| crystal | system | functional | remark | result |
|---|---|---|---|---|
| CH3C(CH2)OH* → CH2C(CH2)OH* + H* on Ni(111) | - | optB88-vdW//rev-vdW-DF2 | the same calculation in rev-vdW-DF2 missed its lab check | activation barrier from the adsorbed reactant 0.78 eV; energy of the transition state relative to the gas-phase reactant -0.28 eV |
| reaction Cu(hfac)(vtms)* → Cu(CF3C(O)CC(CF3)O)(vtms)* + H* on Al-terminated θ-CuAl2(001) precovered with 5.5 CH3 per nm² | 1.83 nm² cell, hfac: hexafluoroacetylacetonate, vtms: vinyltrimethylsilane, SiC5H12 | r2SCAN+rVV10//rev-vdW-DF2 | the same calculation in rev-vdW-DF2 missed its lab check on clean surfaces' barriers; the surface itself rearranges; the layer rearranges into a higher form than its reference, and a lower one may exist; it may split as it lands | activation barrier from the adsorbed reactant 1.97 eV |
| reaction Ru(tmm)(CO)3* → Ru(CO)3* + tmm* on Ru(0001) precovered with 10.1 H per nm² | 1.59 nm² cell, tmm: trimethylenemethane | optB88-vdW//rev-vdW-DF2 | the same calculation in rev-vdW-DF2 missed its lab check on clean surfaces' barriers; an adsorbed state may be short-lived; the search may have missed a lower arrangement of the layer; DFT didn't follow the whole path | activation barrier from the adsorbed reactant 0.53 eV |
| cyclo[CH2CH2CHCHCH2CHCHCH]* → cyclo[CCH2CH2CHCHCH2CHCH]* + H* on Rh(211) | - | rev-vdW-DF2 | this method missed its lab check | activation barrier from the adsorbed reactant 0.34 eV |